Formula & Case & Theory & Remark & Result \\
\hline
amorphous In-Ga-Zn oxide (In:Ga:Zn = 4:1:1) & In atom (bonded to 6 O at 2.13 to 2.30 Å), defect-free, quenched sample 2 & r²SCAN with semicore states & such values missed their lab check, which had only other elements; a learned potential made the glass & quadrupole coupling C_Q of ¹¹⁵In 174 MHz \\
amorphous InGaZnO$_4$ & In atom (bonded to 6 O; to 5 O without the defect; 3.80 Å from the defect) at interstitial H (charge -1; as H on metal; nearest metals Ga at 1.6 Å, Zn at 1.8 Å, Zn at 2.9 Å, Ga at 3.1 Å and Zn at 3.5 Å) & LAK on r²SCAN geometries & such values missed their lab check, which had only other elements; a learned potential made the glass; usually not the lowest form at this charge; includes a lasting rearrangement of the glass & quadrupole coupling C_Q of ¹¹⁵In 175 MHz \\
amorphous In-Ga-Zn oxide (In:Ga:Zn = 1:1:2) & In atom (bonded to 6 O; 2.85 Å from the defect) at interstitial H (charge -1; as a hydroxyl; nearest metals Zn at 2.6 Å, Zn at 2.6 Å, Ga at 2.6 Å, Ga at 2.6 Å and In at 2.9 Å) & DFT-r2SCAN & such values missed their lab check, which had only other elements; a learned potential made the glass; metals trap two of the electrons, and in HSE06 such forms are almost never as stable as charge +1; includes a lasting rearrangement of the glass; the sign means little, as η is near 1 & quadrupole coupling C_Q of ¹¹⁵In 161 MHz; field-gradient asymmetry η 1 \\
amorphous 2:2:1 indium-gallium-zinc oxide & In atom (bonded to 6 O at 2.06 to 2.39 Å), quenched structure 4, no defects & r²SCAN with semicore states & such values missed their lab check, which had only other elements; a learned potential made the glass & quadrupole coupling C_Q of ¹¹⁵In 286 MHz \\
amorphous In-Ga oxide (In:Ga = 1:1) & In atom (bonded to 6 O; 4.00 Å from the defect) at interstitial H (charge +1; as a hydroxyl; nearest metals In at 2.7 Å, Ga at 2.7 Å, In at 2.7 Å, Ga at 2.8 Å and In at 2.9 Å) & LAK on r²SCAN geometries & such values missed their lab check, which had only other elements; a learned potential made the glass; includes a lasting rearrangement of the glass; the sign means little, as η is near 1 & quadrupole coupling C_Q of ¹¹⁵In 153 MHz \\
amorphous 2:1:1 indium-gallium-zinc oxide & In atom (bonded to 5 O at 2.08 to 2.29 Å), quenched structure 3, no defects & DFT-r2SCAN & such values missed their lab check, which had only other elements; a learned potential made the glass & quadrupole coupling C_Q of ¹¹⁵In -227 MHz; field-gradient asymmetry η 0.36 \\
amorphous 2:3:1 indium-gallium-zinc oxide & In atom (bonded to 6 O; to 5 O without the defect; 3.58 Å from the defect) at an O vacancy holding two H (charge 0; as two H on metals; the missing O was bonded to 2 In, 1 Ga and 1 Zn; nearest metals In at 1.8 Å, Ga at 2.1 Å, Zn at 2.4 Å, In at 2.4 Å and In at 3.4 Å) & LAK on r²SCAN geometries & such values missed their lab check, which had only other elements; a learned potential made the glass & quadrupole coupling C_Q of ¹¹⁵In 298 MHz \\
amorphous In-Ga-Zn oxide (In:Ga:Zn = 2:1:3) & In atom (bonded to 5 O at 2.04 to 2.28 Å), defect-free, quenched sample 1 & LAK on r²SCAN geometries & such values missed their lab check, which had only other elements; a learned potential made the glass & quadrupole coupling C_Q of ¹¹⁵In -191 MHz \\
amorphous indium zinc oxide with an atomic In:Zn ratio of 1:1 & In atom (bonded to 6 O; 3.88 Å from the defect) at interstitial H (charge -1; as H on metal; nearest metals In at 2.0 Å, In at 2.0 Å, Zn at 2.8 Å, In at 2.9 Å and In at 3.8 Å) & HSE06 on r²SCAN geometries & such values missed their lab check, which had only other elements; a learned potential made the glass; usually not the lowest form at this charge & quadrupole coupling C_Q of ¹¹⁵In -190 MHz \\
amorphous 3:1:2 indium-gallium-zinc oxide & In atom (bonded to 5 O; to 6 O without the defect; 2.48 Å from the defect) at an O vacancy holding two H (charge +2; as one H on metal and a hydroxyl; the missing O was bonded to 2 In and 1 Ga; nearest metals In at 2.1 Å, In at 2.4 Å, Ga at 2.4 Å, Ga at 3.2 Å and Zn at 3.5 Å) & HSE06 on r²SCAN geometries & such values missed their lab check, which had only other elements; a learned potential made the glass; the sign means little, as η is near 1 & quadrupole coupling C_Q of ¹¹⁵In -272 MHz \\
amorphous 10:1:1 indium-gallium-zinc oxide & In atom (bonded to 5 O; 3.08 Å from the defect) at interstitial H (charge -1; as a hydroxyl; nearest metals Ga at 2.4 Å, In at 2.8 Å, In at 3.0 Å, In at 3.1 Å and In at 3.1 Å) & LAK on r²SCAN geometries & such values missed their lab check, which had only other elements; a learned potential made the glass; metals trap two of the electrons, and in HSE06 such forms are almost never as stable as charge +1; includes a lasting rearrangement of the glass & quadrupole coupling C_Q of ¹¹⁵In 136 MHz \\
amorphous In-Zn oxide (In:Zn = 1:2) & In atom (bonded to 6 O at 2.09 to 2.49 Å), defect-free, quenched sample 2 & HSE06 on r²SCAN geometries & such values missed their lab check, which had only other elements; a learned potential made the glass; the sign means little, as η is near 1 & quadrupole coupling C_Q of ¹¹⁵In -161 MHz \\
amorphous 4:2:3 indium-gallium-zinc oxide & In atom (neighbours O at 2.09, 2.09, 2.12, 2.17 and 2.20 Å; nearest metal In at 3.05 Å; 2.41 Å from the defect) at interstitial H (charge +1; as a hydroxyl; nearest metals Zn at 2.4 Å, In at 2.4 Å, In at 2.7 Å, In at 2.8 Å and In at 3.0 Å) & LAK on r²SCAN geometries & such values missed their lab check, which had only other elements; a learned potential made the glass & quadrupole coupling C_Q of ¹¹⁵In 257 MHz; field-gradient asymmetry η 0.27 \\
amorphous 5:1:6 indium-gallium-zinc oxide & In atom (bonded to 6 O; 2.71 Å from the defect) at interstitial H (charge +1; as a hydroxyl; nearest metals Zn at 2.3 Å, Zn at 2.5 Å, In at 2.5 Å, In at 2.7 Å and In at 2.9 Å) & LAK on r²SCAN geometries & such values missed their lab check, which had only other elements; a learned potential made the glass & quadrupole coupling C_Q of ¹¹⁵In 158 MHz \\
amorphous indium zinc oxide with an atomic In:Zn ratio of 5:1 & In atom (bonded to 6 O; 2.57 Å from the defect) at an O vacancy holding two H (charge +2; as one H on metal and a hydroxyl; the missing O was bonded to 4 In and 1 Zn; nearest metals Zn at 2.0 Å, In at 2.3 Å, In at 2.6 Å, In at 2.7 Å and In at 2.8 Å) & DFT-r2SCAN & such values missed their lab check, which had only other elements; a learned potential made the glass; the sign means little, as η is near 1 & quadrupole coupling C_Q of ¹¹⁵In 161 MHz; field-gradient asymmetry η 0.90 \\
amorphous indium zinc oxide with an atomic In:Zn ratio of 1:3 & In atom (bonded to 5 O at 2.09 to 2.23 Å), quenched structure 2, no defects & HSE06 on r²SCAN geometries & such values missed their lab check, which had only other elements; a learned potential made the glass & quadrupole coupling C_Q of ¹¹⁵In 276 MHz \\
amorphous In$_2$O$_3$ & In atom (bonded to 5 O; 3.82 Å from the defect) at an O vacancy holding one H (charge +1; as H on metal; the missing O was bonded to 4 In; nearest metals In at 1.8 Å, In at 2.6 Å, In at 2.6 Å, In at 3.6 Å and In at 3.6 Å) & DFT-r2SCAN & such values missed their lab check, which had only other elements; a learned potential made the glass; includes a lasting rearrangement of the glass & quadrupole coupling C_Q of ¹¹⁵In 142 MHz; field-gradient asymmetry η 0.75 \\
amorphous 3:1:1 indium-gallium-zinc oxide & In atom (neighbours O at 2.09, 2.12, 2.19, 2.21, 2.26 and 2.31 Å; nearest metal In at 3.16 Å; 2.73 Å from the defect) at interstitial H (charge +1; as a hydroxyl; nearest metals In at 2.5 Å, Ga at 2.6 Å, In at 2.7 Å, In at 2.7 Å and In at 2.8 Å) & DFT-r2SCAN & such values missed their lab check, which had only other elements; a learned potential made the glass & quadrupole coupling C_Q of ¹¹⁵In 185 MHz; field-gradient asymmetry η 0.64 \\
amorphous 5:1:3 indium-gallium-zinc oxide & In atom (bonded to 6 O; 3.35 Å from the defect) at interstitial H (charge -1; as H on metal; nearest metals In at 1.9 Å, In at 1.9 Å, In at 2.5 Å, In at 2.8 Å and Zn at 3.3 Å) & HSE06 on r²SCAN geometries & such values missed their lab check, which had only other elements; a learned potential made the glass; usually not the lowest form at this charge & quadrupole coupling C_Q of ¹¹⁵In -190 MHz \\
amorphous indium gallium oxide with an atomic In:Ga ratio of 3:1 & In atom (bonded to 5 O; 2.78 Å from the defect) at interstitial H (charge -1; as a hydroxyl; nearest metals In at 2.6 Å, Ga at 2.6 Å, In at 2.8 Å, In at 2.8 Å and In at 3.1 Å) & HSE06 on r²SCAN geometries & such values missed their lab check, which had only other elements; a learned potential made the glass; it may ionize in a larger cell; metals trap two of the electrons, and in HSE06 such forms are almost never as stable as charge +1; includes a lasting rearrangement of the glass; the sign means little, as η is near 1 & quadrupole coupling C_Q of ¹¹⁵In -150 MHz \\
amorphous In-Ga-Zn oxide (In:Ga:Zn = 1:3:2) & In atom (bonded to 5 O at 2.05 to 2.32 Å), defect-free, quenched sample 5 & r²SCAN with semicore states & such values missed their lab check, which had only other elements; a learned potential made the glass & quadrupole coupling C_Q of ¹¹⁵In 269 MHz \\
amorphous 2:1:2 indium-gallium-zinc oxide & In atom (bonded to 5 O; 3.83 Å from the defect) at interstitial H (charge +1; as a hydroxyl; nearest metals In at 2.5 Å, In at 2.7 Å, In at 2.8 Å, Zn at 2.8 Å and In at 2.9 Å) & LAK on r²SCAN geometries & such values missed their lab check, which had only other elements; a learned potential made the glass; includes a lasting rearrangement of the glass & quadrupole coupling C_Q of ¹¹⁵In -75 MHz \\